Formula & Symmetry & Functional & Result \\
\hline
Cr$_2$F$_7$In$_2$ & Cmmm & r²SCAN+U & indium 5s density of states at the Fermi energy per eV per indium atom 0.54; indium 5p density of states at the Fermi energy per eV per indium atom 0.040; chromium 3d density of states at the Fermi energy per eV per chromium atom 0.052; fluorine 2p density of states at the Fermi energy per eV per fluorine atom 0.041 \\
SnGeSe3 & P-31m & r²SCAN+rVV10 & tin 5s density of states at the Fermi energy per eV per tin atom 0.60; tin 5p density of states at the Fermi energy per eV per tin atom 0.049; germanium 4s density of states at the Fermi energy per eV per germanium atom 0.011; germanium 4p density of states at the Fermi energy per eV per germanium atom 0.036; selenium 4p density of states at the Fermi energy per eV per selenium atom 0.49 \\
Al$_2$Ti$_6$Zn & C2/m & r2SCAN meta-GGA & titanium 3d density of states at the Fermi energy per eV per titanium atom 0.73; zinc 3d density of states at the Fermi energy per eV per zinc atom 0.009; aluminum 3p density of states at the Fermi energy per eV per aluminum atom 0.15 \\
Pd$_6$ZnZr & P4/mmm & r2SCAN meta-GGA & zirconium 4d density of states at the Fermi energy per eV per zirconium atom 0.49; palladium 4d density of states at the Fermi energy per eV per palladium atom 0.66; zinc 3d density of states at the Fermi energy per eV per zinc atom 0.013 \\
SrCuAu2 & R-3m & r2SCAN meta-GGA & strontium 4d density of states at the Fermi energy per eV per strontium atom 0.30; copper 3d density of states at the Fermi energy per eV per copper atom 0.075; gold 5d density of states at the Fermi energy per eV per gold atom 0.046 \\
ScCmO4 & P4/mmm & r2SCAN meta-GGA & scandium 3d density of states at the Fermi energy per eV per scandium atom 0.045; Cm 6d partial density of states at the Fermi level per eV per Cm atom 0.022; Cm 5f partial density of states at the Fermi level per eV per Cm atom 0.50; oxygen 2p density of states at the Fermi energy per eV per oxygen atom 0.31 \\
Ga$_2$Ir$_2$Si & P-3m1 & r2SCAN meta-GGA & iridium 5d density of states at the Fermi energy per eV per iridium atom 0.46; gallium 4s density of states at the Fermi energy per eV per gallium atom 0.058; gallium 4p density of states at the Fermi energy per eV per gallium atom 0.19; silicon 3p density of states at the Fermi energy per eV per silicon atom 0.20 \\
PtInGa & Pnma & r2SCAN meta-GGA & platinum 5d density of states at the Fermi energy per eV per platinum atom 0.23; indium 5s density of states at the Fermi energy per eV per indium atom 0.065; indium 5p density of states at the Fermi energy per eV per indium atom 0.31; gallium 4s density of states at the Fermi energy per eV per gallium atom 0.079; gallium 4p density of states at the Fermi energy per eV per gallium atom 0.37 \\
Heusler Ag$_2$InLi & - & r2SCAN meta-GGA & silver 4d density of states at the Fermi energy per eV per silver atom 0.051; indium 5s density of states at the Fermi energy per eV per indium atom 0.079; indium 5p density of states at the Fermi energy per eV per indium atom 0.64 \\
KPt4Ge4 & I422 & r2SCAN meta-GGA & platinum 5d density of states at the Fermi energy per eV per platinum atom 0.092; germanium 4s density of states at the Fermi energy per eV per germanium atom 0.010; germanium 4p density of states at the Fermi energy per eV per germanium atom 0.17 \\
FeIr$_2$Rh & I4/mmm & r2SCAN meta-GGA & iron 3d density of states at the Fermi energy per eV per iron atom 0.57; rhodium 4d density of states at the Fermi energy per eV per rhodium atom 0.58; iridium 5d density of states at the Fermi energy per eV per iridium atom 0.74 \\
BaNiSi$_3$ & Cmcm & r2SCAN meta-GGA & barium 5d density of states at the Fermi energy per eV per barium atom 0.20; nickel 3d density of states at the Fermi energy per eV per nickel atom 0.46; silicon 3p density of states at the Fermi energy per eV per silicon atom 0.31 \\
AlGaNi$_2$Rh$_2$Ti$_2$ & P-4m2 & r2SCAN meta-GGA & titanium 3d density of states at the Fermi energy per eV per titanium atom 0.39; nickel 3d density of states at the Fermi energy per eV per nickel atom 0.30; rhodium 4d density of states at the Fermi energy per eV per rhodium atom 0.18; gallium 4s density of states at the Fermi energy per eV per gallium atom 0.004; gallium 4p density of states at the Fermi energy per eV per gallium atom 0.16; aluminum 3p density of states at the Fermi energy per eV per aluminum atom 0.17 \\
Ca$_2$PdRh$_3$Sb$_4$ & P-4m2 & r2SCAN meta-GGA & calcium 3d density of states at the Fermi energy per eV per calcium atom 0.33; rhodium 4d density of states at the Fermi energy per eV per rhodium atom 0.62; palladium 4d density of states at the Fermi energy per eV per palladium atom 0.33; antimony 5s density of states at the Fermi energy per eV per antimony atom 0.052; antimony 5p density of states at the Fermi energy per eV per antimony atom 0.41 \\
ThCr2Si2-type As$_2$Ni$_2$Pr & - & r2SCAN meta-GGA & praseodymium 5d density of states at the Fermi energy per eV per praseodymium atom 0.40; nickel 3d density of states at the Fermi energy per eV per nickel atom 0.46; arsenic 4s density of states at the Fermi energy per eV per arsenic atom 0.032; arsenic 4p density of states at the Fermi energy per eV per arsenic atom 0.24 \\
CaMg$_6$Zr & P-6m2 & r2SCAN meta-GGA & calcium 3d density of states at the Fermi energy per eV per calcium atom 1.00; zirconium 4d density of states at the Fermi energy per eV per zirconium atom 2.45 \\